DFT results

the gas-phase silylation In(CH3)3 + SiH4 → In(SiH3)(CH3)2 + CH4 by PW6B95-D3(BJ)//ωB97X-D3(BJ) (remark: not checked against measurements) => ΔH‡ (298 K, singlet path, vs. separated reactants) 143.7 kJ/mol
AlN(10-10) fully covered with Al-NH2 and N-H groups (one NH2 per top Al, one H per top N), surface N atom (bonded to 2 H and Al, and to Al of the adsorbate; donating 2 H bonds to N; level with the adsorbate-free surface's top heavy atom) beside the adsorbed product of the step N-AlMeCl* + NH3 → N-AlCl(NH2)* + CH4 (earlier: AlMe2Cl monomer binds at N-H and loses Me as CH4), coverage 1.08 per nm² by PBEsol ΔSCF on r²SCAN+rVV10 geometries (remark: its lab check passed, but had no case like this; the product may have lower forms) => BE(N 1s) relative to E_vac of the surface prior to adsorption (single-line experimental calibration) 402.76 eV, N 1s binding energy shift relative to the substrate peak 1.82 eV
adsorbate-free Si(100) with buckled Si-Si dimers in a p(2×2) arrangement, C atom (bonded to O and Mo; C-O 1.14 Å, C-Mo 2.07 Å; one of 3 alike) of intact adsorbed Mo(CO)6, coverage 0.85 per nm² by r²SCAN ΔSCF on r²SCAN+rVV10 geometries (remark: not checked against measurements; at best metastable, as a reacted form is lower; less sure, as electrons probably drifted into a level that the hole pulls down) => core-level C 1s binding-energy shift (relative to C bonded to O and Mo in gaseous hexacarbonylmolybdenum) -1.25 eV, final-state (screening) part of the C 1s shift (relative to C bonded to O and Mo in gaseous hexacarbonylmolybdenum) -1.38 eV
potassium–cobalt neutral-atom pair in isolation, lowest electronic state found, spin-unrestricted by scalar-relativistic r²SCAN => net number of unpaired electrons at 1.8 Å 2, net number of unpaired electrons at 2 Å 2, net number of unpaired electrons at 2.2 Å 2, net number of unpaired electrons at 2.4 Å 2
t-Hf0.5Zr0.5O2 (space group P42/nmc) co-doped with 3.12% Gd and 3.12% Sc on cation sites plus 1.56% compensating V_O per O site, stress-free, one quasi-random Hf15Zr15GdScO63 cell by r²SCAN+rVV10 => V per cation 33.34 Å^3
gaseous NH3 by PBE0-D3(BJ) => total dipole moment 1.52 D, E(HOMO) -7.71 eV, calculated HOMO-LUMO gap (E_LUMO − E_HOMO) 7.44 eV, vibrational energy at 0 K 90.6 kJ/mol, standard-state entropy at 298 K 192 J/(mol K)
the reaction CH3CH2CHC* → CH3CHCHC* + H* on Al-terminated γ-TiAl(110) by rev-vdW-DF2 (remark: this method missed its lab check) => activation energy (E_a) relative to the adsorbed reactant state 1.04 eV
clean (100) surface of TiN, reaction MoCl5 → MoCl4* + Cl* at a full inhibitor layer of bis(dimethylamino)dimethylsilane (bound by SiMe2(NMe2)2 → SiC4H12N* + C2H6N*; 1.1 per nm²), less one molecule per cell,, 1.78 nm² cell by rev-vdW-DF2//r²SCAN+rVV10 (remark: not checked against measurements) => transition-state energy relative to the separated reactants -5.13 eV, E_TS − E_IS, with the adsorbed state as initial state (IS) 0.78 eV, ΔE_TS, inhibited minus uninhibited surface, each at its best site -0.30 eV, ΔE, separated reactants → adsorbed products -6.21 eV
ordered Ge0.25Si0.75 in P-4m2, tetragonal, Ca(Si), an ordered alloy, on the 2g site with 2 Si + 2 Ge neighbours at a mean 2.38 Å by r²SCAN (remark: this charge state isn't settled) => minimum Ca–Si interatomic distance in charge state 0 2.82 angstrom, off-center distance of the Ca dopant, charge state 0 0.98 angstrom
third transition state in the aqueous cleavage of the Si-O bond of Si(OSi(OH)3)2(OH)-OSi(OH)3 (a cluster model of SiO2) by acid hydrolysis with H3O⁺, 3 further explicit waters, etchant at 1 mol/L, associative path; at this point: Si-O breaks and H transfer by ωB97M-V/SMD//B3LYP-D4 => Wiberg bond index (WBI) for the Si-O bond to the departing group 0.20, IAO net charge q(Si) of the central atom 1.93 e, leaving-oxygen IAO charge -0.88 e
clean W(110), inhibitor layer of FC6H4NH2 (bound by FC6H4NH2 → C6H5NF* + ½ H2), 1.48 nm² cell, 0.7 molecules per nm² by r²SCAN+rVV10 => covered area fraction (van der Waals spheres) 0.27, largest opening diameter 7.9 angstrom, mean height of the topmost atoms of the molecules above the surface 3.1 angstrom
Si-Si cleavage by F⁻(aq) in SiGe modeled as the Si(GeH3)2(OH)-SiH3 cluster, 3 further explicit waters, etchant at 1 mol/L, associative path by PBE0-D3(BJ)/SMD//B3LYP-D4 (remark: this method missed its lab check) => complexation free energy at 25 °C (reactant complex minus separated reactants) 15.3 kJ/mol, Gibbs free energy of the first transition state (Si-F bond formation) relative to the separated reactants at 25 °C 47.3 kJ/mol, ΔG for forming the first intermediate, an adduct, from the separate reactants at 25 °C 34.9 kJ/mol, ΔG(separated reactants → TS2) for Si–Si bond cleavage at 25 °C 76.7 kJ/mol, second-intermediate free energy referenced to the free reactants (bond broken, entering group bonded to the centre, 25 °C) 60.7 kJ/mol, G_rel of the product complex (25 °C, reference: infinitely separated reactants) -35.6 kJ/mol
Mo(CH3C(CH2)(CH3)N)((CH3)3CN) adsorbed on Si-terminated hexagonal MoSi2(10-11) by optB88-vdW//rev-vdW-DF2 (remark: the same calculation in rev-vdW-DF2 missed its lab check) => formation energy referenced to solid Mo and gas-phase CH4, NH3 and H2 4.26 eV
single Zn-for-Co substitution 0.1 Å under the mixed Co–Si termination of CoSi(100) by rev-vdW-DF2 (remark: this method missed its lab check on pure metals; the clean slab may be magnetic) => Zn_Co defect formation energy (μ_Zn from solid Zn, μ_Co from ferromagnetic bulk Co) 0.47 eV
near-interface Ga dangling bond backed by three N, Al2O3 on Al0.25Ga0.75N(0001), 0.9 Å into the Al0.25Ga0.75N from interface 1, the Ga face, (0001), of Al0.25Ga0.75N against Al2O3, total charge 0, reaction: Ga• + HCl → Ga-Cl + H by HISS (remark: one path at one site in one model; not checked against measurements) => ΔE_IS vs. DB⁰ + HCl(g) 2.24 eV, saddle-point energy relative to the neutral dangling bond and HCl at infinite separation 2.30 eV, energy of the final state with respect to the neutral dangling bond plus free HCl 1.68 eV, reaction energy referenced to isolated reactants, with the products fully separated 1.41 eV
amorphous carbon hydrogenated to 36 at.% H (model composition C96H54), one Ne atom by r²SCAN on r²SCAN+rVV10 geometries (remark: not checked against measurements; the glass is a bond-switching model) => insertion energy at the most favorable site (from the gas phase, negative when bound, median across 5 cells) -0.05 eV
hydroxylated anatase TiO2(001), with 4.7 terminal OH per nm², reaction O-H* + MoO2Cl2 → O-MoO2Cl* + HCl (first ligand exchange), 1.28 nm² cell by transition-state theory on r²SCAN+rVV10 (remark: this method missed its lab check on barriers; a more strongly bound state lies off this path; the products lie above the transition state) => lg(k/s⁻¹), adsorbed state → TS, at 100 °C 5.5, lg(k/s⁻¹), adsorbed state → TS, at 200 °C 6.9, lg(k/s⁻¹), adsorbed state → TS, at 300 °C 7.9, lg(k/s⁻¹), adsorbed state → TS, at 400 °C 8.5
the gas-phase dissociation HCNH → HCN + H, parent molecule: iminomethyl radical by PBE0-D3(BJ)//ωB97X-D3(BJ) (remark: not checked against measurements) => BDE(0 K) 0.97 eV
gaseous AlCl2(NMe2)⁻, doublet, anion of: dichloro(dimethylamido)aluminium by ωB97X-D3(BJ) => zero-point energy E_ZP 2.296 eV
third transition state in the aqueous cleavage of the Si-O bond of SiF3-OSiH3 (a cluster model of SiO2) by F⁻, 3 further explicit waters, etchant at 1 mol/L, associative path; at this point: 3 H transfers by ωB97M-V/SMD//B3LYP-D4 => Wiberg bond index (WBI) for the Si-O bond to the departing group 0.48, IAO net charge q(Si) of the central atom 1.96 e, leaving-oxygen IAO charge -0.99 e
amorphous SiO2 with 4.1 Si-CH3 per nm², etch step (*O)3Si(CH3) + HF(g) → (*O)3SiF + CH4(g) (HF replacing CH3), at a site where one Si atom starts bonded to O at 1.62, O at 1.64, O at 1.67, C at 1.85 Å, 1.45 nm² cell by transition-state theory on rev-vdW-DF2//r²SCAN+rVV10 (remark: r2SCAN+rVV10 missed its lab check on barriers; may include the release of crowding strain; one patch of a glass that a learned potential made; one site of one small amorphous model) => log10 of the rate per vacant site in s⁻¹ for barrier crossing from the gas phase, 1 Torr and 25 °C -20.2, log10 of the rate per vacant site in s⁻¹ for barrier crossing from the gas phase, 1 Torr and 250 °C -10.6, log10 of the rate per vacant site in s⁻¹ for barrier crossing from the gas phase, 1 Torr and 600 °C -5.4, log10 of the rate coefficient in s⁻¹ for crossing the activation barrier from the adsorbed state, 25 °C -16.9, log10 of the rate coefficient in s⁻¹ for crossing the activation barrier from the adsorbed state, 250 °C -4.7, log10 of the rate coefficient in s⁻¹ for crossing the activation barrier from the adsorbed state, 600 °C 1.8
Nb-substituted InGaZnO4 (R3m, 11.1% of the Ga sublattice, 1.4×10²¹ cm⁻³), crystal with Ga and Zn in separate layers, periodic array of neutral dopants, at the undoped r2SCAN lattice, a competing form, site symmetry m by r²SCAN (remark: not checked against measurements) => energy relative to the preferred form with site symmetry m 0.02 eV, average Nb nearest-neighbor distance 1.989 angstrom, shortest bond length around Nb 1.914 angstrom, largest distance from Nb to a nearest neighbor 2.074 angstrom, off-centre displacement of niobium 0.09 angstrom, M_tot per dopant 0.99 Bohr magnetons
transition state of the gas-phase reaction MoOF4 + cyclo[NHSiH2NHSiH2] → MoO(cyclo[NSiH2NHSiH2])F3 + HF, singlet path; second reactant: a molecular model of a silazane ring of two Si; surface modeled: silicon nitride by ωB97X-V => abs(ν_imag) 728 cm⁻¹, q_Hirshfeld (first reactant fragment) -0.09 e
gas-phase reaction W(CO)5(N2) → W(CO)4(N2) + CO by CCSD(T)//PBE0-D3(BJ) => bond dissociation enthalpy (BDE) at 298 K 178.4 kJ/mol